binary-encounter-Bethe (BEB) theory on Hartree-Fock orbitals with an ωB97M-V threshold predicts that gaseous RuOCl2 (name: dichlorooxoruthenium) (remark: not checked against measurements; Hartree-Fock's electronic state may differ from DFT's; a ground state's spin is unsure) has a maximum total electron ionization cross section σ_max of 11.1 Å² and an electron ionization (EI) cross-section peak energy of 80 eV. binary-encounter-Bethe (BEB) theory on Hartree-Fock orbitals with an ωB97M-V threshold predicts that gaseous MoCp2 (name: bis(cyclopentadienyl)molybdenum) (remark: not checked against measurements; Hartree-Fock's electronic state may differ from DFT's) has a maximum total electron ionization cross section σ_max of 27.6 Å² and an electron ionization (EI) cross-section peak energy of 72 eV.